First-principles data

Within TASK on r2SCAN+rVV10 geometries, 2H-MoS2 (space group P63/mmc) with P replacing 1.56% of the S atoms (5.8×10²⁰ cm⁻³) (layered bulk crystal, periodic neutral dopants, pristine r2SCAN+rVV10 cell, no SOC) (remark: the same calculation in HSE06 missed its lab check) is found to have a hole optical effective mass of 0.865 m_e and an unscreened Drude plasma energy of 0.959 eV. SiGe (space group F-43m) doped with Be to 1.5×10²¹ cm⁻³ (6.25% substitution of Si) (ordered alloy, periodic dopants in charge state q = 0, undoped lattice parameters from r2SCAN, w/o SOC) was studied in TASK on r2SCAN geometries (remark: not checked against measurements), where its L-valley offset from the conduction band edge in the undoped material equals 0.541 eV and its shift of the L-point conduction band valley relative to E_C after doping equals 0.039 eV.